DFT results

Crystal	Space group	System	Theory	Local spin population from Voronoi analysis [electrons]
monoclinic HfO2	P21/c	Sc on Hf's site next to a vacancy of O, charge 0, spin 1/2, on the O site with 3 Hf at a mean 2.08 Å, about C1 symmetry, nucleus: Hf with 6 O at 2.03 to 2.22 Å, with the most spin	DD-PBE0 on HSE06 geometries	0.286